First-principles data

| compound | space group | system | theory | remark | surface energy [J/m2] |
|---|---|---|---|---|---|
| tetragonal RbLi2F3 (100) surface | I4/mmm | 9.6 Å thick film | r²SCAN | - | 0.48 |
| trigonal Hf2NiCu3Ga2 (11-20) surface | P3m1 | 6.2 Å thick film | r²SCAN | - | 1.95 |
| monoclinic LaCoAl (100) surface | P21/c | 9.4 Å thick film | r2SCAN+rVV10 | - | 1.12 |
| cubic RuCo2Al (110) surface | Fm-3m | 4.1 Å thick film | PBEsol+SOC | - | 2.30 |
| orthorhombic In2SeS (110) surface | Pmn21 | 7.6 Å thick film | vdW-DF3-opt1 | doubtful: it includes the strain energy of another functional's geometry | 0.60 |
| α-YSF | P4/nmm | (100) surface, 3.7 Å film | r²SCAN | - | 0.52 |
| monoclinic In6Ga2Bi (010) surface | C2/m | 9.4 Å thick film | HSE06 | doubtful: it includes the strain energy of another functional's geometry | 0.35 |
| tetragonal YZn2Ga2 (100) surface | I4/mmm | 12.1 Å thick film | LDA | doubtful: it includes the strain energy of another functional's geometry | 1.34 |